When a Zn atom (bonded to 4 O; 3.87 Å from the defect) at interstitial H (charge -1; as a hydroxyl; nearest metals Zn at 2.4 Å, In at 2.4 Å, In at 2.8 Å, Zn at 3.0 Å and In at 3.0 Å) in amorphous In-Zn oxide (In:Zn = 1:2) is calculated with DFT-r2SCAN (remark: such values missed their lab check; a learned potential made the glass; it may ionize in a larger cell; metals trap two of the electrons, and in HSE06 such forms are almost never as stable as charge +1), the quadrupole coupling C_Q of ⁶⁷Zn is 14.0 MHz and the field-gradient asymmetry η is 0.87.